Computed values

We ran DFT-PBEsol on the lanthanum iron silicide LaFeSi (P4/nmm, no. 129) (at p = 15 GPa) and found that its volume is 16.5 Å³ per atom.